DFT results

When SrRh6GeSb3 [P-6m2] is calculated with r2SCAN, the avg. Bader charge (Sr) is 1.35 e, the avg. Bader charge (Rh) is -0.42 e, the avg. Bader charge (Ge) is 0.43 e and the avg. Bader charge (Sb) is 0.24 e.

When Tl2RuCl2F4 [No. 2] is calculated with r2SCAN, the avg. Bader charge (Tl) is 0.87 e, the avg. Bader charge (Ru) is 1.95 e, the avg. Bader charge (Cl) is -0.52 e and the avg. Bader charge (F) is -0.66 e.

We ran r2SCAN on Mg2RhAl6 [No. 164] and found that its avg. Bader charge (Mg) is 1.58 e, its avg. Bader charge (Rh) is -4.25 e and its avg. Bader charge (Al) is 0.18 e.

When La2Ir4AsP3 [No. 115] is calculated with r2SCAN, the avg. Bader charge (La) is 1.60 e, the avg. Bader charge (Ir) is -0.61 e, the avg. Bader charge (As) is 0.04 e and the avg. Bader charge (P) is -0.26 e.